Simulation summary

With optB88-vdW//rev-vdW-DF2, we obtain for the reaction Ti(CH3C(CH2)CH3)Cl3* → TiCl3* + CH3C(CH2)CH3* on Al-terminated γ-TiAl(110) (remark: this method puts whole depositions too far uphill) a ΔE of reaction with adsorbates at infinite separation of 0.02 eV. With LAK + defect scattering theory, we obtain for a Cᵢ center in LuSi (lutetium monosilicide) in Cmcm, No. 63 (remark: not checked against measurements) an isotropic average of the dilute-limit defect resistivity per at.% of 40.2 μΩ cm per at.%.